Calculations on Bi2Ca4O (I4/mmm) with DFT (PBEsol) yield a computed direct gap E_g,dir of 1.034 eV.
Calculations on BeSe3Zn2 (P3m1) with hybrid DFT (HSE06) yield a computed direct gap E_g,dir of 3.036 eV.
With HSEsol, we obtain for wurtsalt ZnZrN2 (P3m1) a computed direct gap E_g,dir of 3.881 eV.
With B3LYP+SOC, we obtain for ordered Mg0.2Cd0.8Se (R3m) a computed direct gap E_g,dir of 1.696 eV.